Computed values

At the HSE06-D3(BJ)//r2SCAN+rVV10 level, the etch step (*Si)3Si(CH3) + HCl(g) → (*Si)2SiCl(CH3) + *SiH (HCl breaking the Si-Si back bond) on CH3/Si(111) at 1 ML coverage (one CH3 on every topmost Si) (1.15 nm² supercell) (remark: not checked against measurements) shows an E_ads of the reactant (negative if bound) of -0.15 eV and a ΔE (separated reactants → product) of 0.99 eV.
At the HSE06-D3(BJ)//r2SCAN+rVV10 level, the etch step (*O)3Si(OH) + H2O(g) → (*O)2Si(OH)2 + *OH (H2O breaking the Si-O back bond) on amorphous SiO2 surface bearing 1.4 free OH groups per square nanometer (reaction site: Si, initial bonds to O: 1.62, 1.64, 1.64 and 1.66 Å, bond broken: 1.66 Å, cell area: 1.45 nm²) (remark: not checked against measurements; one patch of a glass that a learned potential made; one site of one small amorphous model; the surface is metastable, as it has a lower form) shows an E_ads of the reactant (negative if bound) of -1.06 eV.